First-principles data

compound, case, method, remark, "ZPE shift of the forward reaction barrier, from the adsorbed state [eV]"
hydroxylated α-cristobalite SiO2(101) with 4.9 single silanols per nm², "reaction O-SnMe(NMe2)2* + O3 → O-Sn(NMe2)2(OOOMe)* (oxidant's insertion; following O-H* + SnMe(NMe2)3 → O-SnMe(NMe2)2* + HNMe2; the grafted Sn is bonded to one O of the surface), cell cross-section 1.63 nm² parallel to the surface", r2SCAN+rVV10, a structure isn't fully relaxed; its electronic state is in doubt; the surface has already gained unpaired spins, -0.06